## (110)-oriented Ag1 Au1 Mg2 surface in Fm-3m, 13.9 Å thin film
r2SCAN meta-GGA results
density of states within about 0.2 eV of the Fermi energy: 0.310 states/eV per atom

## Hf1 Nb1 Zr3, slab cut parallel to the (010) plane, film thickness ~14 Å, plane indexed on the ordered lattice, Ta replacing the outermost Zr atoms
HSE06 hybrid DFT results
density of states within about 0.2 eV of the Fermi energy: 0.932 states/eV per atom

## (10-11)-oriented Al2 Hf1 Sc4 surface in R-3m, 8.2 Å thin film
r2SCAN meta-GGA results
density of states within about 0.2 eV of the Fermi energy: 1.382 states/eV per atom

## La1 Rh1 Sn3 in I4mm
r2SCAN+D3(BJ)-ATM+SOC results
density of states within about 0.2 eV of the Fermi energy: 0.337 states/eV per atom

## (11-20)-oriented As1 C2 Hf4 Se1 surface in P-6m2, 5.1 Å thin film
HSE06 hybrid DFT results
density of states within about 0.2 eV of the Fermi energy: 0.479 states/eV per atom

## Ag7Cu2 in P-1, (100) surface, 9.3 Å film
DFT (PBEsol) results
density of states within about 0.2 eV of the Fermi energy: 0.280 states/eV per atom

## SrZn2InGa in Imm2
r2SCAN+D4 results
density of states within about 0.2 eV of the Fermi energy: 0.322 states/eV per atom

## Hf1 Mo2 Nb6, slab cut parallel to the (001) plane, film thickness ~9 Å, plane indexed on the ordered lattice, Ti replacing the outermost Nb atoms
MS-B86bl results
density of states within about 0.2 eV of the Fermi energy: 0.972 states/eV per atom